Calculated properties

Crystal & Space group & Theory & Result \\
\hline
MgZrPtAg & No. 216 & r2SCAN & unscreened plasma energy of free electrons 4.56 eV; lowest plasmon 12.63 eV; plasmonic quality −ε1/ε2 at 633 nm 0.08; sunlight absorbed by an opaque piece 43 %; daylight through a 10 nm film 31 %; mean interband ε2 from 800 to 2500 nm 29 \\
Cu2CdGeTe2S2 & No. 42 & r2SCAN & distance to the next valence band 0.15 eV \\
KCaCoH6 & F-43m & r²SCAN shifted to the HSE06 gap & refractive index at long wavelengths 1.81; electronic permittivity 3.27; refractive index at 589 nm 1.84; Abbe number 34; onset of direct absorption at 1 per μm 4.65 eV; computed onset above band gap 0.28 eV \\
V6RuIr & Amm2 & r2SCAN & width of hyperbolic range 0.00 eV; mean interband ε2 from 800 to 2500 nm 61 \\
Ca3Ac2Sb3O14 & C2/m & r2SCAN & magnetisation 0.038 T; spin polarisation at Fermi level -96 % \\
CsScInTe3 & P21/m & r²SCAN+rVV10 & states at the Fermi level per eV per atom of its element (Sc 3d) 0.077; states at the Fermi level per eV per atom of its element (In 5s) 0.16; states at the Fermi level per eV per atom of its element (In 5p) 0.17; states at the Fermi level per eV per atom of its element (Te 5s) 0.003; states at the Fermi level per eV per atom of its element (Te 5p) 0.46 \\
Tl2HAsO4 & No. 1 & r2SCAN & energy above hull 16 meV/atom; cohesive energy 3.76 eV/atom; density 6.43 g/cm³; formation energy with spin-orbit coupling -1.125 eV/atom \\
Rb2CuF4 & No. 64 & r²SCAN+U & computed band gap 3.2 eV \\
Y5AsS4 & No. 71 & r2SCAN & unscreened plasma energy of free electrons 5.69 eV; least unscreened plasma energy over polarisations 5.10 eV; lowest plasmon 2.40 eV; width of clear window above plasmon 0.00 eV; plasmonic quality −ε1/ε2 at 633 nm 2.8; sunlight absorbed by an opaque piece 32 % \\
LaCu4Ge2 & No. 65 & r2SCAN & elastic constant (C44) 58.9 GPa; elastic constant (C55) 39.1 GPa; elastic constant (C66) 66.0 GPa \\
Ag2HgSI2 & No. 36 & r²SCAN+rVV10 & field gradient Vzz (I) 5.72 ×10²¹ V/m²; field gradient's asymmetry (I) 0.97; quadrupole coupling size (I) 95.1 MHz; highest NQR line (I) 25.3 MHz \\
SeO2 & No. 19 & r²SCAN+rVV10 & distance to the next valence band 0.00 eV \\
Na3PuSb2Te6 & No. 12 & r²SCAN+rVV10 & site moments (Pu) 4.97 μB \\
BaAl2Ge2 & Pnma & r2SCAN & electrons per atom (filled shells, Ge 4p) 3.4; band centre from the Fermi level (filled shells, Ge 4p) -2.86 eV \\
SrCaZnAl & No. 38 & r2SCAN & formation energy -0.2 eV per atom \\
SrCa2CdBr8 & No. 10 & r²SCAN+rVV10 & quadrupole coupling size (Ca) 0.567 MHz; highest NQR line (Ca) 0.118 MHz; field gradient Vzz (Cd) 3.00 ×10²¹ V/m²; field gradient's asymmetry (Cd) 0.10 \\